Simulation summary

| Compound | Space group | Case | Method | d_min(N–W), q = -1 [Å] | N dopant offset from the lattice site at q = -1 [Å] |
|---|---|---|---|---|---|
| tungsten trioxide (WO3) | P21/c, no. 14 | substitutional N impurity at the O site (NO), 4e position, CN = 2 (W), average neighbour distance 1.97 Å | DD-RSH-CAM | 1.69 | 0.06 |